DFT results

At the r²SCAN level, C on O's site next to Hf on Al's site in alpha-Al2O3 (space group R-3c) (charge +1, C1 symmetry) shows a d(C–O) at the defect of 1.748 Å and a total spin moment m_spin of 0 μB.

According to BEEF-vdW on rev-vdW-DF2 geometries, an ordered monolayer of the phosphonic acid C11H25O4P (R-PO(OH)2 → RPO3H* + ½ H2, R = 11-hydroxyundecyl) on pristine Mo(110) (4.77 molecules per nm², 1 per cell) (remark: this kind of calculation missed its lab check; such changes were mostly too negative) has a work function shift relative to the uncoated surface of -2.14 eV.

According to HSE06 on r2SCAN geometries, a Zn atom (bonded to 4 O; 3.84 Å from the defect) at an O vacancy (charge 0; the missing O was bonded to 4 In; nearest metals In at 1.8 Å, In at 2.2 Å, In at 2.3 Å, In at 2.5 Å and In at 3.7 Å) in a-In–Ga–Zn–O with cation ratio In:Ga:Zn = 5:1:3 (remark: such values missed their lab check; a learned potential made the glass) has an electric quadrupole interaction constant C_Q(⁶⁷Zn) of 23.7 MHz.

According to r2SCAN on r2SCAN+rVV10 geometries, reacted GaMe3 (split into CH3Ga (on Rh) and 2 × CH3 (on Rh)) on pristine Rh(111) (coverage 1.01 per nm²) (remark: other products may be lower) has a work function Φ of the adsorbate/substrate system of 4.26 eV.

According to LAK on r2SCAN geometries, an O atom (bonded to 2 In, 1 Ga and 1 Zn; 2.54 Å from the defect) at an O vacancy holding one H (charge +1; as H on metal; the missing O was bonded to 2 In, 1 Ga and 1 Zn; nearest metals Ga at 2.0 Å, Zn at 2.2 Å, In at 2.4 Å, In at 2.6 Å and In at 2.8 Å) in a-In–Ga–Zn–O with cation ratio In:Ga:Zn = 4:1:1 (remark: such values missed their lab check; a learned potential made the glass) has a C_Q(¹⁷O) of 2.39 MHz.

According to TASK on r2SCAN geometries, SnO2 (P42/mnm) at a substitutional Ge doping level of 5.7×10²⁰/cm³ (2.08% of Sn positions) (periodic array of neutral dopants, at the undoped r2SCAN lattice, no spin-orbit coupling) (remark: not checked against measurements) has a calculated host bandgap before doping of 2.654 eV and a calculated HOMO–LUMO gap of the doped supercell over the sampled k-points of 2.580 eV.

According to r²SCAN, F_i in a-In-Ga-Zn-O (In:Ga:Zn = 2:1:2) (at a site where it rests at charge -1 as a fluoride ion, with F bonded to Ga at 1.95 Å, Zn at 1.95 Å, Zn at 2.25 Å, Fermi level at the conduction band minimum, against ½F2) (remark: a learned potential made the glass; not checked against measurements; one site in one model; includes a lasting rearrangement of the glass) has a defect formation energy, q = -1 of -2.77 eV.

At the HSE06 level, the Zn_{In} defect in indium gallium zinc oxide (InGaZnO4) (space group P2/m) (with its cations ordered, in its lowest form at each charge) (remark: the supercell may bias an open shell's anisotropy; it may have changed its form; not checked against measurements) shows a change in defect formation energy at +2% biaxial strain in the (001) plane for charge state +1, with the Fermi level at the VBM of 135 meV.